First-principles data

* CuGaF5 (Immm): r²SCAN magnetic moment per atom 0.00 Bohr magnetons per atom